initially bare Al(110), after adsorbing 13.3 N per nm², 0.90 nm² cell by r2SCAN+rVV10 (remark: a rebuilt layer, which a real surface needn't reach) => back bonds broken per computational cell 36
hydroxylated β-Ga2O3(010), with 5.8 terminal OH and 5.8 bridging OH per nm², after replacing 0.7 OH per nm² by Cl, 1.37 nm² cell by r2SCAN+rVV10 => back bonds broken per computational cell 0.0